With PBEsol on HSE06 geometries, we obtain for a Nb-on-Zr substitution next to interstitial F in baddeleyite (zirconia) (charge -1, spin 1/2, about C1 symmetry, nucleus: Zr with 7 O at 2.05 to 2.30 Å, 3.38 Å from the atom with the most spin) a N↑ − N↓ in the atom's Voronoi cell of 0.008 electrons.
Calculations on a Lu-on-Hf substitution next to a Lu-on-Hf substitution in monoclinic hafnium oxide (space group P2_1/c, monoclinic) (charge -1, spin 1/2, about C1 symmetry, nucleus: Lu with 7 O at 2.16 to 2.29 Å, part of the defect, 2.23 Å from the atom with the most spin) with r2SCAN on HSE06 geometries (remark: this charge is never the stable one) yield a N↑ − N↓ in the atom's Voronoi cell of 0.008 electrons.
With HSE06, we obtain for Zn on Si's site next to interstitial Co in diamond cubic Si (space group Fd-3m) (charge -1, spin 1, about C3v symmetry, nucleus: Si with 4 Si at 2.35 to 2.36 Å, 4.6 Å from the atom with the most spin, mean of 3 alike) a N↑ − N↓ in the atom's Voronoi cell of 0.007 electrons, a local s-channel spin population (PAW-sphere projection) of 0.001 electrons and a site-projected net spin of p character (PAW sphere) of 0.003 electrons.
Calculations on a W-on-Ge substitution in rutile germanium dioxide (charge +1, spin 1/2, about D2h symmetry, nucleus: Ge with 6 O at 1.85 to 1.92 Å, 2.95 Å from the atom with the most spin, mean of 2 alike) with HSE06 yield a N↑ − N↓ in the atom's Voronoi cell of 0.021 electrons, a local s-channel spin population (PAW-sphere projection) of 0.018 electrons, a site-projected net spin of p character (PAW sphere) of 0.009 electrons and a d-orbital spin population in the atom's PAW sphere of 0.001 electrons.
With DD-PBE0 on HSE06 geometries, we obtain for an Y-on-Zr substitution next to interstitial H in HZO (space group Pc, monoclinic) (polar orthorhombic phase, Hf and Zr in alternate (001) planes, charge +1, spin 1/2, about C1 symmetry, nucleus: Hf with 7 O at 2.05 to 2.22 Å, 2.15 Å from the atom with the most spin) (remark: a lower, rearranged state exists) a N↑ − N↓ in the atom's Voronoi cell of -0.018 electrons.
Calculations on an Au-on-Si substitution in β-silicon carbide (3C polytype, charge -2, spin 1/2, about Cs symmetry, nucleus: Au with 4 C at 2.14 to 2.15 Å, part of the defect, 2.14 Å from the atom with the most spin) with HSE06 yield a N↑ − N↓ in the atom's Voronoi cell of 0.237 electrons, a local s-channel spin population (PAW-sphere projection) of -0.005 electrons, a site-projected net spin of p character (PAW sphere) of 0.076 electrons and a d-orbital spin population in the atom's PAW sphere of 0.143 electrons.
Calculations on Mn on Ge's site in diamond-cubic Ge (space group Fd-3m) (at the measured lattice, charge -1, spin 2, about Cs symmetry, nucleus: Ge with 4 Ge at 2.43 to 2.46 Å, 4.02 Å from the atom with the most spin, mean of 2 alike) with DD-PBE0 on HSE06 geometries yield a N↑ − N↓ in the atom's Voronoi cell of 0.014 electrons.
With DD-PBE0 on HSE06 geometries, we obtain for Al on Si's site next to F on O's site in ZrSiO4 (space group I41/amd) (charge -1, spin 1/2, about Cs symmetry, nucleus: Si with 4 O at 1.61 to 1.63 Å, 3.67 Å from the atom with the most spin, mean of 2 alike) a N↑ − N↓ in the atom's Voronoi cell of 0.005 electrons.
Calculations on a P-on-Ge substitution next to interstitial O in zincblende SiGe (an ordered alloy, charge 0, spin 1/2, about Cs symmetry, nucleus: Si with 4 Ge at 2.40 to 2.41 Å, 5.99 Å from the atom with the most spin, mean of 2 alike) with HSE06 (remark: this charge is never the stable one; probably depends on the cell's size; sensitive to the k-mesh) yield a N↑ − N↓ in the atom's Voronoi cell of 0.014 electrons, a local s-channel spin population (PAW-sphere projection) of 0.002 electrons, a site-projected net spin of p character (PAW sphere) of 0.002 electrons and a d-orbital spin population in the atom's PAW sphere of 0.001 electrons.
Calculations on a Ta-on-Ga substitution in zincblende gallium arsenide (space group F-43m, cubic) (charge 0, spin 1, about Td symmetry, nucleus: Ga with 4 As at 2.45 to 2.46 Å, 4.04 Å from the atom with the most spin, mean of 12 alike) with r2SCAN on HSE06 geometries yield a N↑ − N↓ in the atom's Voronoi cell of 0.023 electrons.
With r2SCAN on HSE06 geometries, we obtain for a S-on-P substitution next to a vacant Ga site in zincblende gallium phosphide (charge -1, spin 1/2, about Cs symmetry, nucleus: Ga with 4 P at 2.34 to 2.38 Å, 2.34 Å from the atom with the most spin, mean of 2 alike) a N↑ − N↓ in the atom's Voronoi cell of 0.003 electrons.
Calculations on interstitial O next to interstitial O in cubic Y2O3 (space group Ia-3) (charge +1, spin 1/2, about C1 symmetry, nucleus: Y with 6 O at 2.16 to 2.32 Å, 2.3 Å from the atom with the most spin) with DD-PBE0 on HSE06 geometries yield a N↑ − N↓ in the atom's Voronoi cell of -0.004 electrons.
Calculations on Hf on La's site next to a vacancy of La in hexagonal La2O3 (space group P-3m1) (charge -1, spin 1/2, about C1 symmetry, nucleus: La with 8 O at 2.38 to 2.89 Å, 2.79 Å from the atom with the most spin) with HSE06 (remark: this charge is never the stable one; not fully relaxed) yield a N↑ − N↓ in the atom's Voronoi cell of -0.009 electrons, a site-projected net spin of p character (PAW sphere) of -0.001 electrons, a d-orbital spin population in the atom's PAW sphere of -0.004 electrons and a f-orbital spin population in the atom's PAW sphere of -0.002 electrons.
With HSE06, we obtain for a Hg-on-Al substitution in wurtzite aluminum nitride (space group P6_3mc, hexagonal) (charge +1, spin 1, about Cs symmetry, nucleus: Al with 4 N at 1.87 to 1.89 Å, 1.89 Å from the atom with the most spin, mean of 2 alike) a N↑ − N↓ in the atom's Voronoi cell of -0.002 electrons, a local s-channel spin population (PAW-sphere projection) of -0.003 electrons, a site-projected net spin of p character (PAW sphere) of -0.004 electrons and a d-orbital spin population in the atom's PAW sphere of 0.004 electrons.
Calculations on a Ge-on-Si substitution next to a P-on-Si substitution in β-silicon nitride (charge 0, spin 1/2, about C1 symmetry, nucleus: Si with 4 N at 1.72 to 1.74 Å, 5.93 Å from the atom with the most spin) with PBEsol on HSE06 geometries (remark: this charge is never the stable one) yield a N↑ − N↓ in the atom's Voronoi cell of 0.013 electrons.
With PBEsol on HSE06 geometries, we obtain for an Os-on-Ti substitution in rutile titanium dioxide (space group P4_2/mnm, tetragonal) (charge +2, spin 1, about C2h symmetry, nucleus: Os with 6 O at 1.87 to 1.95 Å, part of the defect and with the most spin) a N↑ − N↓ in the atom's Voronoi cell of 1.128 electrons.
Calculations on a Ga-on-P substitution in zincblende indium phosphide (charge -1, spin 1/2, about C1 symmetry, nucleus: P with 4 In at 2.55 to 2.62 Å, 4.09 Å from the atom with the most spin) with HSE06 yield a N↑ − N↓ in the atom's Voronoi cell of 0.051 electrons, a local s-channel spin population (PAW-sphere projection) of 0.004 electrons and a site-projected net spin of p character (PAW sphere) of 0.027 electrons.
With DD-PBE0 on HSE06 geometries, we obtain for a Cr-on-Sn substitution in rutile tin dioxide (charge +1, spin 1/2, about D2h symmetry, nucleus: Sn with 6 O at 2.06 to 2.09 Å, 5.87 Å from the atom with the most spin, mean of 4 alike) (remark: the ground state is unsure) a N↑ − N↓ in the atom's Voronoi cell of 0.000 electrons.
With PBEsol on HSE06 geometries, we obtain for a Co-on-Si substitution in sinoite (disilicon dinitride oxide) (charge 0, spin 5/2, about C1 symmetry, nucleus: Si with 1 O at 1.60 Å and 3 N at 1.72 to 1.73 Å, 3.21 Å from the atom with the most spin) a N↑ − N↓ in the atom's Voronoi cell of 0.018 electrons.
Calculations on a Ga-on-Si substitution next to interstitial Cu in α-quartz silica (space group P3_221, trigonal) (charge -1, spin 1/2, about C1 symmetry, nucleus: Si with 4 O at 1.64 to 1.72 Å and 1 Cu at 2.34 Å, 2.34 Å from the atom with the most spin) with r2SCAN on HSE06 geometries (remark: this charge is never the stable one) yield a N↑ − N↓ in the atom's Voronoi cell of 0.188 electrons.
With r2SCAN on HSE06 geometries, we obtain for a C-on-Al substitution next to a F-on-O substitution in α-alumina (charge +3, spin 1/2, about C1 symmetry, nucleus: C with 3 O at 1.29 to 1.30 Å, part of the defect, 2.85 Å from the atom with the most spin) a N↑ − N↓ in the atom's Voronoi cell of 0.000 electrons.
Calculations on an Y-on-Hf substitution in hafnon (hafnium silicate) (charge 0, spin 1/2, about C1 symmetry, nucleus: Si with 4 O at 1.60 to 1.66 Å, 1.66 Å from the atom with the most spin) with r2SCAN on HSE06 geometries (remark: the defect's images may have set the spin's place) yield a N↑ − N↓ in the atom's Voronoi cell of -0.009 electrons.